Computed values

orthorhombic NaGaSTe (space group #46), external pressure of 4.5 GPa by PBEsol => average electron effective mass 0.27 mₑ
monoclinic GeH3BCl5NSi (space group #11) by HSE06+D3 => minimum first-shell distance around Si 1.716 Å, longest Si bond length in the first coordination shell 1.716 Å
Ni3Te4 (space group R-3m) by r²SCAN+rVV10 => calculated density 7.768 g cm⁻³, mean nearest-neighbor separation 2.514 Å, lattice parameter a 3.827 Å, lattice parameter c 34.70 Å, ⟨d_NN⟩ (Te site, 3-fold coordination) 2.527 Å
hexagonal vanadium digermanide (space group #180), -1% isotropic strain within the (0001) plane by LDA (remark: doubtful: the average over energy may be far from the value at the Fermi level itself, and can even change the other way) => electronic density of states near the Fermi level (within about 0.2 eV) 0.632 states/eV per atom
Cu2HgSiS2Te2 (space group Fmm2) by PET-OMAD-S (machine-learned potential) => frequency of the lowest Γ-point optical mode (negative values denote imaginary frequencies) 17.86 cm⁻¹
orthorhombic nitrogen (space group #71) by rev-vdW-DF2 => atomic volume 20.7 Å³ per atom
body-centered cubic niobium metal, strained +1.8% in shear between [110] and [001] by MS1 (remark: doubtful: the k-mesh, or the interpolation on it, may be too coarse) => energy relative to the unstrained structure 0.439 meV per atom, shear stress 0.354 GPa
trigonal ordered Mg0.25Zn0.75Se0.5Te0.5 (space group #156) by PET-OMat-S (machine-learned potential) => ΔH_f -0.64 eV per atom
cubic UPb intermetallic (space group #221) by r2SCAN => theoretical E_g 0.00 eV
Mo2WPd3AlGe2 (space group Pm) by r2SCAN => mean radius of the first coordination shell around the palladium site 2.730 Å
AuAgF6 (space group P-3) by r2SCAN (remark: doubtful: two programs disagree under PBEsol) => total energy with respect to the R-3-ordered phase 72.89 meV per atom
A15 Nb3Al (space group Pm-3n), -1.5% uniaxial strain along [001] by TASK => electronic density of states near the Fermi level (within about 0.2 eV) 1.272 states/eV per atom
BaFe2Ga5 (space group Immm) by PBEsol => frequency of the lowest Γ-point optical mode (negative values denote imaginary frequencies) 54.87 cm⁻¹
tetragonal Ti2RuNi2Ag5 intermetallic (space group #123) by r2SCAN => electronic density of states near the Fermi level (within about 0.2 eV) 0.680 states/eV per atom, spin polarisation in the vicinity of the Fermi level -6.06 %, largest on-site spin moment 1.891 Bohr magnetons
rhombohedral SrFeSb2O6 (space group #146) by PBEsol => C44 39.19 GPa, largest on-site spin moment 3.645 Bohr magnetons, VRH Poisson's ratio 0.332, polycrystalline longitudinal sound velocity 4.086 km s⁻¹, shear sound speed (polycrystalline) 2.050 km s⁻¹, θ_D^el 280.8 K
TiNb2Sn (space group P42/mmc) by LDA (VWN) => theoretical E_g 0.00 eV